Calculated properties

Calculations on MgHf2N [R-3m] (started as C2/m) with PBEsol yield a N(E) within ~0.2 eV of E<sub>F</sub> of 0.642 states/eV per atom, a Fermi-surface average of v<sub>F</sub> of 3.431 10⁵ m/s and a ΔE relative to R-3m of 0.00 meV atom⁻¹. Calculations on scheelite-type VYO<sub>4</sub> (-3% [001] uniaxial strain) with HSE06 (remark: doubtful) yield an average electron effective mass of 3.04 m0. With PBEsol, we obtain for Zr6IrBiSb [P-62c] a mean atomic volume of 21.6 A^3/atom. Calculations on CuNiPdY<sub>3</sub>Si<sub>3</sub> [P-6] ((0001) biaxial strain, ε<sub>∥</sub> = +2.4%, ε<sub>⊥</sub> = 0) with MS1 yield a N(E) within ~0.2 eV of E<sub>F</sub> of 0.298 states/eV per atom.